Simulation summary

Formula, Symmetry, System, Theory, Theoretical electronic band gap [eV], lab value
rubidium hafnium chloride, P3̄m1, -, r2SCAN, 4.55, -
chalcopyrite copper aluminum diselenide, -, +0.75% uniaxial strain parallel to [110], HSE06, 2.26, "unstrained CuAlSe2 (chalcopyrite, I-42d): band gap = 2.67 eV (298 K)"
TiNb₂Mo₃, Cmm2, -, HSE06, 0.00, -
rocksalt gallium nitride, Fm3̄m, -, HISS, 2.69, "GaN (P63mc): band gap = 3.3 eV (0 K, direct)"